Formula	Space group	System	Method	Remark	Result
zinc-blende CdS	F-43m	point defect Al_i	r2SCAN	the guest may have taken a host atom's site	r_min(Al–S), charge state q = +1 2.28 Å
2H-WS2	P63/mmc	point defect Al_W	HSE06	-	r_min(Al–S), charge state q = 0 2.39 Å; off-center displacement of Al (charge state 0) 0.04 Å; r_min(Al–S), charge state q = -1 2.38 Å; off-center displacement of Al (charge state -1) 0.02 Å; r_min(Al–S), charge state q = -2 2.37 Å; off-center displacement of Al (charge state -2) 0.03 Å